At the HSE12s level, a neutral platinum vacancy defect (site 1 of 3) in Sn₂Pt₃S₃Se₇ (P3m1) (supercell of 45 atoms) shows a density of states within about 0.4 eV of the Fermi level of 0.214 states/eV per atom.